crystal; system; theory; remark; excess stress per surface in the direction of the 5.04 Å cell edge (positive values tensile) [N/m]; surface excess stress per side of the slab, at right angles to the 5.04 Å cell axis (negative if compressive) [N/m]; absolute excess shear stress per surface along the 5.04 Å lattice vector [N/m]
vacuum-separated Hf0.5Zr0.5O2 (101) slab containing 8 cation planes and constructed from the non-centrosymmetric orthorhombic structure (space group Pca2_1); polar axis c, Hf and Zr in alternate planes, with 3 HCl taken up on each face per 37 Å² cell; r2SCAN+rVV10; "not checked against measurements; includes the effect of the field from its faces' net charge; it may have no barrier to the lower form; only metastable"; -2.66; -1.55; 0.97